P-4m2 Ga2AsP (100) [zincblende (110)]/F-43m indium antimonide (110) stack; r2SCAN+rVV10 with HSE06 band edges; valence band discontinuity ΔE_v (positive if higher in Ga2AsP): -0.50 eV; conduction band discontinuity ΔE_c (positive if higher in Ga2AsP): 1.17 eV
silicon (110)/dicopper antimonide interface; DFT-r2SCAN; interfacial energy σ: 0.72 J/m2
AlGaN2 (0001)/ScAu interface; r2SCAN with HSE06 band edges (remark: this method failed its lab check); n-type Schottky barrier height: 1.29 eV; p-type Schottky barrier height: 2.90 eV
P42/nmc HgI2(001) on Fddd Ag2SeO4(001); r2SCAN+rVV10; ideal work of separation: 0.31 J/m2; shortest interfacial contact distance: 3.09 angstrom; potential step due to the interface dipole: -0.98 eV
R3m indium monoselenide (0001)/I-42d silica (001) stack; r2SCAN+rVV10 with HSE06 band edges; valence band discontinuity ΔE_v (positive if higher in InSe): 3.49 eV; conduction band discontinuity ΔE_c (positive if higher in InSe): -3.21 eV
Ga_Si substitutional impurity at the ZrSi(001)∥Si(111) interface, 1.95×10¹⁴ atoms/cm²; DFT-HSE06 (remark: the contact is strongly strained; an idealized interface; the same calculation in r2SCAN failed its lab check); solute segregation energy ΔE_seg referenced to a bulk-like site in Si: -1.08 eV; energy of segregation to the interface from within ZrSi: -0.70 eV; solute partitioning energy from silicon into ZrSi: -0.38 eV
Fm-3m iridium (110)/Fd-3m lanthanum hafnate (110) interface; r2SCAN+rVV10; shortest interfacial contact distance: 2.01 angstrom; potential step due to the interface dipole: 1.80 eV
P4/nmm Ba2OTe(001) on Fm-3m Ar(100); r2SCAN+rVV10; ideal work of separation: 0.14 J/m2; shortest interfacial contact distance: 4.17 angstrom; potential step due to the interface dipole: 0.24 eV
Pbcm lead(II) oxide (100)/Fm-3m sodium selenide (111) stack; r2SCAN+rVV10 with HSE06 band edges; valence band discontinuity ΔE_v (positive if higher in PbO): -0.66 eV; conduction band discontinuity ΔE_c (positive if higher in PbO): -0.70 eV
In0.25Ga0.75N on (0001) GaN with Sb substitution for N at the interface, 2.85×10¹⁴ atoms/cm²; DFT-HSE06; energy change on moving the impurity from the main interface site to the N site in the bulk of GaN: 0.63 eV; E(N site, 1st atomic layer of In0.25Ga0.75N) − E(main interface site): 0.00 eV; energy change on moving the impurity from the main interface site to the N site in the bulk of In0.25Ga0.75N: 0.12 eV
N-terminated diamond (100)/molybdenum monoboride interface; r2SCAN with HSE06 band edges (remark: this method failed its lab check); n-type Schottky barrier height: 3.04 eV; p-type Schottky barrier height: 2.26 eV
titanium nitride (001)–molybdenum disilicide (110) interface; r2SCAN+rVV10; ideal work of separation: 2.11 J/m2; metal–substrate work of adhesion W_a (not exceeding 2σ_metal): 2.11 J/m2; Young contact angle θ_Y: 79 °; metal–substrate distance: 1.90 angstrom
lead hafnate/Ca0.5Ba0.5HfO3 heterojunction, strained to PrScO3 (001); a dielectric-dependent hybrid + SOC (remark: this method failed a lab check: barrier for electrons); conduction band discontinuity ΔE_c (positive if higher in Ca0.5Ba0.5HfO3): 1.241 eV
AlP/GaAs0.3125P0.6875 on AlP(001); HSE06 + SOC; conduction band discontinuity ΔE_c (positive if higher in GaAs0.3125P0.6875): 0.602 eV; valence band discontinuity ΔE_v (positive if higher in AlP): -0.855 eV; calculated E_g(AlP): 2.250 eV; calculated E_g(GaAs0.3125P0.6875): 1.997 eV
yttrium (0001)–molybdenum monoboride (110) interface; r2SCAN+rVV10; ideal work of separation: 3.42 J/m2; metal–substrate work of adhesion W_a (not exceeding 2σ_metal): 2.42 J/m2; Young contact angle θ_Y: 0 °; metal–substrate distance: 1.98 angstrom
R-3m PdCoO2 (0001)/P4_2/m La2Pd2O5 (110) interface; r2SCAN+rVV10 (remark: this method failed a lab check: work of separation); ideal work of separation: 2.34 J/m2
I41/amd ScPO4(110) on R-3 MgTiO3(01-12); r2SCAN+rVV10; ideal work of separation: 0.78 J/m2; shortest interfacial contact distance: 2.02 angstrom; potential step due to the interface dipole: 1.09 eV
Fm-3m TaN(100) on P31c Si3N4(10-10); r2SCAN+rVV10; shortest interfacial contact distance: 1.68 angstrom; potential step due to the interface dipole: -2.79 eV
Im-3m Fe(110) on I-42d SiO2(110); r2SCAN+rVV10 with HSE06 band edges (remark: this method failed a lab check: a barrier's change between two metals on one substrate); n-type Schottky barrier height: 3.20 eV; p-type Schottky barrier height: 4.63 eV
a-SiO2/largely crystalline HfO2 stack with a dipole layer of 75% Ti/25% Be oxide; r2SCAN with HSE06's opening (remark: a learned potential made the glass); calculated slab band-gap energy: 4.239 eV
Fm-3m palladium (100) deposited on F-43m aluminum antimonide (100); r2SCAN+rVV10 with HSE06 band edges (remark: this method failed a lab check: a barrier's change between two metals on one substrate); n-type Schottky barrier height: 1.10 eV; p-type Schottky barrier height: 0.46 eV
lead (001)–tantalum pentoxide (100) interface; r2SCAN+rVV10; metal–substrate distance: 2.70 angstrom
I4/mcm pentamolybdenum trisilicide (110)/Pbcn magnesium niobate (010) interface; r2SCAN+rVV10; shortest interfacial contact distance: 1.74 angstrom; potential step due to the interface dipole: 0.15 eV
P2_12_12_1 arsenic pentoxide (101)/R-3c gallium fluoride (0001) interface; r2SCAN+rVV10; ideal work of separation: 0.37 J/m2; shortest interfacial contact distance: 1.46 angstrom; potential step due to the interface dipole: -1.86 eV
Sc3CoC4 on ZnTe(110); DFT-r2SCAN; interfacial energy σ: 0.13 J/m2
silicon (110)/YGe interface; r2SCAN with HSE06 band edges; n-type Schottky barrier height: 0.24 eV; p-type Schottky barrier height: 0.88 eV
molybdenum (110)–niobium pentoxide (111) interface; r2SCAN+rVV10 with HSE06 band edges; n-type Schottky barrier height: 0.48 eV
I4/mcm ditungsten boride (101)/P6_3/mmc lanthanum (0001) interface; r2SCAN+rVV10; ideal work of separation: 3.39 J/m2; shortest interfacial contact distance: 2.64 angstrom; contact potential difference Φ(W2B) − Φ(La): 1.14 eV
CrRh on amorphous HfO2; DFT-r2SCAN (remark: a learned potential made the glass; this method failed a lab check: effective work function on HfO₂); effective work function of the metal on the dielectric: 4.339 eV
Fm-3m calcium oxide (100)/Pm-3m lead titanate (100) interface; r2SCAN+rVV10; ideal work of separation: 1.27 J/m2; shortest interfacial contact distance: 2.05 angstrom; potential step due to the interface dipole: -2.28 eV
Pmna PdP2O6 (010)/F-43m indium arsenide (110) interface; r2SCAN+rVV10; shortest interfacial contact distance: 2.16 angstrom
two-layer Al2Te3; r2SCAN+rVV10 (remark: this method failed a lab check: work of separation); W_sep: 0.212 J/m2